## amorphous SiO2 film with TiN(001) top and bottom electrodes and 1.7 × 10¹⁴ cm⁻² of extra oxygen, Si atom (bonded to 3 O at 1.61 to 1.71 Å and 1 Si at 2.46 Å; 1.5 Å from the defect's centre; 3.0 Å into the amorphous SiO2 from the electrode's outer plane) at an O vacancy (3.9 Å into the amorphous SiO2 from the electrode's outer plane) in a stack
PBEsol ΔSCF on r²SCAN geometries results
remark: atoms' shifts narrowly missed their lab check; one small model of the interface; the oxide's binding energies are probably too high
Si 2p XPS peak position in binding energy (EF = 0, calibrated to one measured peak): 102.29 eV